Task: estimate the PBE+D3(BJ)+U result for a two-dimensional structure of MgSn₅O₆ (remark: doubtful).
Answer: conduction band minimum below the vacuum level 2.2 eV

Q: What does HSE06@PBE give for a sheet of Bi2Se2Te (+2% biaxial strain in its plane)?
A: The conduction band minimum below the vacuum level is 4.9 eV.

Q: What does RPBE+D3 give for a two-dimensional structure of LiBiCl₄?
A: The conduction band minimum below the vacuum level is 4.3 eV.

Q: What does HSE06 give for a sheet of BiSbTe3 (+3% biaxial strain in its plane) (remark: doubtful)?
A: The conduction band minimum below the vacuum level is 4.7 eV.

Q: What does revPBE+D3(BJ) give for a two-dimensional structure of Bi₅SbSeTe₈ (biaxially strained in plane by -1%)?
A: The conduction band minimum below the vacuum level is 4.3 eV.

Q: What does PBE+D3(BJ) give for a two-dimensional structure of Sb₂SSeI₂ (biaxially strained in plane by +3%)?
A: The conduction band minimum below the vacuum level is 4.5 eV.

Task: estimate the PBEsol result for a two-dimensional structure of cadmium dibromide (CdBr₂).
Answer: conduction band minimum below the vacuum level 3.9 eV

Q: What does PBE give for a two-dimensional structure of indium(II) telluride (InTe)?
A: The conduction band minimum below the vacuum level is 3.9 eV.

Q: What does PBEsol+D3(BJ) give for a sheet of GaS?
A: The conduction band minimum below the vacuum level is 3.6 eV.

Q: What does PBEsol give for a two-dimensional structure of zinc selenate (ZnSeO₄)?
A: The conduction band minimum below the vacuum level is 6.2 eV.

Task: estimate the optB88-vdW result for a two-dimensional structure of GeSb₂SeTe₃ (biaxially strained in plane by +2%) (remark: doubtful).
Answer: conduction band minimum below the vacuum level 4.5 eV

Task: estimate the PBEsol result for a two-dimensional structure of BaSiCS (remark: doubtful).
Answer: conduction band minimum below the vacuum level 4.9 eV

Q: What does LAK give for a sheet of MoSe2 (+1% biaxial strain in its plane)?
A: The conduction band minimum below the vacuum level is 4.2 eV.

Task: estimate the PBEsol result for a two-dimensional structure of Sb₄Se₃Te₃ (biaxially strained in plane by -3%).
Answer: conduction band minimum below the vacuum level 4.6 eV

Q: What does HSE06 give for a two-dimensional structure of chromium(III) oxide chloride (CrOCl) (biaxially strained in plane by +1.6%)?
A: The conduction band minimum below the vacuum level is 4.4 eV.

Q: What does HSEsol give for a two-dimensional structure of AgBiPCl (biaxially strained in plane by +1%) (remark: doubtful)?
A: The conduction band minimum below the vacuum level is 3.4 eV.

Task: estimate the PBE result for a two-dimensional structure of MoSeTe (remark: doubtful).
Answer: conduction band minimum below the vacuum level 4.0 eV

Task: estimate the SCAN result for a two-dimensional structure of TiSn₂S₃Se₃ (uniaxial strain of -1% parallel to the shortest primitive vector) (remark: doubtful).
Answer: conduction band minimum below the vacuum level 6.0 eV

Q: What does PBEsol give for a two-dimensional structure of WMoO₆ (biaxially strained in plane by -1%) (remark: doubtful)?
A: The conduction band minimum below the vacuum level is 7.8 eV.

Q: What does PBEsol give for a two-dimensional structure of WMoS₂Se₂ (biaxially strained in plane by +3.2%) (remark: doubtful)?
A: The conduction band minimum below the vacuum level is 4.2 eV.

Task: estimate the LDA result for a two-dimensional structure of AlNbAs₂Br₂ (remark: doubtful).
Answer: conduction band minimum below the vacuum level 5.1 eV

Q: What does PBEsol give for a sheet of W2MoS3Se3 (remark: doubtful)?
A: The conduction band minimum below the vacuum level is 3.8 eV.

Task: estimate the r2SCAN result for a sheet of W2S3Se (+4% uniaxial strain along a shortest lattice vector, other dimensions held) (remark: doubtful).
Answer: conduction band minimum below the vacuum level 4.0 eV

Task: estimate the HSE06 result for a two-dimensional structure of SnScSbTe₄ (remark: doubtful: the step to a band edge, which was taken from another method's bands, may not hold here).
Answer: conduction band minimum below the vacuum level 3.6 eV